First-principles data

- PdNi2Sn4 (C2/m): PBEsol mean atomic volume 18.4 Å³/atom
- Mg3Au2In (Pmc2_1), neutral vacancy on the indium sublattice, 24-atom supercell: r2SCAN avg. 1NN radial relaxation around the defect (+ outward, − inward) -0.067 Å, maximum change in position of a host atom 0.357 Å
- SnGeO3 (R-3): PBEsol (remark: doubtful: it includes the strain energy of another functional's geometry) alloy formation enthalpy from the R-3 parent compounds Sn2O3 and Ge2O3 86.68 meV/atom
- KBr2 (C2/m), (010) surface, t_film = 7.4 Å: TASK electron affinity 3.42 eV
- VSnO2 (R-3m), (11-20) surface, t_film = 7.6 Å: r2SCAN WF 3.63 eV
- Fe6NiPtN2 (Fm-3m): r2SCAN transverse wave speed cT in a polycrystalline solid 2.623 km/s, θD from elastic constants 394.1 K
- Pt2NiZn (I4/mmm), (100) surface, t_film = 3.9 Å: PBEsol net magnetic moment μ 0.00 μB/atom
- Ca2Pt4GaSi3 (P-4m2), neutral hydrogen in an interstitial position, 40-atom supercell: PBEsol DOS near EF (about ±0.4 eV) 0.469 states/eV per atom
- La2Sb (Pnma), (001) surface, t_film = 10.5 Å: r2SCAN surface energy 0.84 J/m²
- MgTe (F-43m), As substituting for Te, 1 in 16: r2SCAN cell length a 6.438 Å, ⟨d⟩ from the doped site to its 4 NNs 2.589 Å, change in average atomic volume -1.262 %
- Sr2MgPd4Sb3 (P-4m2), neutral vacancy on the antimony sublattice (5-fold site), relative to the pure elements, supercell of 30 atoms: LDA (remark: doubtful: it includes the strain energy of another functional's geometry) formation energy 3.35 eV
- Nb2MoCrN4 (Pm), neutral vacancy on the nitrogen sublattice (next to 3 Mo and 3 Nb), 32-atom supercell: PBEsol DOS near EF (about ±0.4 eV) 0.434 states/eV per atom, spin polarization near the Fermi level 1.92 %, net magnetic moment of the simulation cell (spin only) 0.218 Bohr magnetons, highest spin magnetic moment among all atomic sites 1.727 Bohr magnetons
- Nb2Pd9Bi (P4/mmm): r2SCAN DOS near EF (about ±0.4 eV) 0.660 states/eV per atom
- Ti4Cu2O (Fd-3m), Ta substituting for Cu, 1 in 8: HSE03 net magnetic moment of the simulation cell (spin only) 6.911 Bohr magnetons, highest spin magnetic moment among all atomic sites 0.544 Bohr magnetons
- Mg2FeRh4Ge (P4/mmm), neutral vacancy on the iron sublattice, 32-atom supercell: r2SCAN DOS near EF (about ±0.4 eV) 0.353 states/eV per atom, spin polarization near the Fermi level -0.01 %, net magnetic moment of the simulation cell (spin only) 13.86 Bohr magnetons, highest spin magnetic moment among all atomic sites 3.558 Bohr magnetons
- Sn5Se5S (C2/m), (100) surface, t_film = 18.3 Å: HSE06 calculated energy gap 0.00 eV
- Ni2H (P-3m1): HSE06 calculated energy gap 0.00 eV
- ZrCoGa2 (Cmcm): LDA (remark: doubtful: it includes the strain energy of another functional's geometry) formation enthalpy -0.62 eV/atom
- AsP (P3m1): r2SCAN+D3(BJ) mean atomic volume 22.7 Å³/atom
- sodium monophosphide (NaP) (P2_12_12_1), (001) surface, t_film = 5.0 Å: r2SCAN+rVV10 (remark: doubtful: it includes the strain energy of another functional's geometry) surface energy 0.42 J/m²
- CaZn2TeO6 (R3): SevenNet-0 (machine-learned potential) mean atomic volume 12.3 Å³/atom
- D019 Co3Pt: PBEsol DOS near EF (about ±0.2 eV) 0.686 states/eV per atom, spin polarization near the Fermi level -49.99 %, highest spin magnetic moment among all atomic sites 1.790 Bohr magnetons
- Pd2AgSb (Fm-3m), (110) surface, t_film = 4.6 Å: AM05 DOS near EF (about ±0.2 eV) 0.477 states/eV per atom
- Ir3Pt (I4/mmm), (100) surface, t_film = 5.8 Å: PET-MAD-S 1.6 (machine-learned potential) surface energy 2.67 J/m²
- Ta3Nb3W4Mo4 (Cmmm): PBEsol DOS near EF (about ±0.4 eV) 0.622 states/eV per atom, VRH shear modulus G 100.9 GPa, VRH-averaged elastic modulus E 267.1 GPa, maximum phonon frequency at Γ (simulation cell) 262.6 cm-1, alloy formation enthalpy from the Fmmm parent compounds Ta3W2Mo2 and Nb3W2Mo2 -0.814 meV/atom, Poisson's ratio (Hill) 0.324
- CaPt4Ge2 (P4_2/mnm), (001) surface, t_film = 3.9 Å: r2SCAN WF 4.16 eV
- YNi4Cu8 (C2/m): LDA DOS near EF (about ±0.4 eV) 0.611 states/eV per atom
- ZrPd6Au2 (C2/m), (100) surface, t_film = 16.8 Å: TASK WF 4.35 eV
- BaSr2CaTe4 (P2/m), bismuth dopant on a tellurium site (next to 2 Ba, 1 Ca and 3 Sr), on 1 of 16 sublattice sites: r2SCAN+rVV10 energy of substitution 2.92 eV
- CuPd6AuSn4 (P-3m1), (10-10) surface, t_film = 3.9 Å: MACE-MPA-0 (machine-learned potential) surface energy 0.82 J/m²
- LaBiO3 (Pnma), (100) surface, t_film = 12.9 Å: HSE06 calculated smallest direct gap 3.504 eV
- ordered YTe0.5S0.5 (R3m), (11-20) surface, t_film = 7.9 Å: WC (remark: doubtful: it includes the strain energy of another functional's geometry) surface energy 1.07 J/m²